Simulation summary

With vdW-DF3-opt2, we obtain for HfCo₂Si₂ [I4/mmm] a volume of 13.1 Å³/atom.
With optB86b-vdW, we obtain for SnZrVSe₆ [R3] (remark: doubtful: it includes the strain energy of another functional's geometry) an energy of formation of -0.72 eV/atom.
Calculations on In₄B₂As₃Sb₃ [P3m1] with optB88-vdW yield a calculated band gap of 0.00 eV.
With r²SCAN, we obtain for GaTaTiC [P3̄m1] (same cell size and shape as HfTaGaC) (remark: without LO-TO splitting) a top optical phonon of 623 cm-1.
Calculations on GaAlSc₆Si₄ [C2/m] with r²SCAN yield a shortest distance from Al to its first shell of neighbours of 2.694 Å and a longest distance from Al to its first shell of neighbours of 2.799 Å.
With PET-MAD-S 1.6 (machine-learned potential), we obtain for ordered Cs₀.₄Li₀.₆At [C2/m] (remark: doubtful: it relaxed to a cell whose proportions differ from the given one's by over 8%) a shear modulus (Hill average) of 4.22 GPa, a Young's modulus (Hill average) of 10.92 GPa, a Poisson's ratio (Hill average) of 0.295, a longitudinal speed of sound in a polycrystal of 1.701 km/s, a transverse speed of sound in a polycrystal of 0.918 km/s and an elastic Debye temperature of 86.18 K.
Calculations on Ag₂Na₃F₄Br [Cm] with PBEsol yield a highest zone-centre vibration of the computed cell of 326.9 cm⁻¹.
Calculations on Ga₂InN₃ [Imm2] (at a pressure of 7.5 GPa) with HSE06 yield a calculated band gap of 2.11 eV.
Calculations on SiGe4C [P3m1] (at 1.5 GPa) with HSE06 yield a lowest optical phonon at the zone centre (negative if imaginary) of 67.45 cm⁻¹.
Calculations on AlIn₂Sc₃N₆ [P2/m] with LDA yield an energy of formation of -1.32 eV/atom.
Calculations on Ga₄HgAs₄Se [R3m] with PBEsol (remark: doubtful: the gap is so narrow that the bands may be crossed or inverted) yield a calculated band gap of 0.05 eV.
Calculations on CuHfGeSi [P4/nmm] with HSE06 yield a bulk modulus of 134 GPa.